{"compound": "Hf(C2O4)3(H2O)2²⁻ ion in water solution", "system": "square antiprismatic, singlet, ligand bound by 6 carboxyl O; ligand, in any protonation state: oxalate", "method": "B3LYP-D4/C-PCM with no outer waters", "oxygen–hydrogen bond length for the most positive hydrogen [Å]": 0.971, "zero-point vibrational energy (ZPVE) [kJ/mol]": 338.3, "CN of Hf": 8}